DFT results

tetragonal LaRhP (space group No. 109), -1.6% uniaxial deformation along [110] by r2SCAN meta-GGA (remark: without LO-TO splitting) → highest phonon wavenumber at q = 0 (without LO–TO splitting) 319 cm-1
Sr2AuP (space group R3m) by r2SCAN meta-GGA → mean atomic volume 31.9 A^3/atom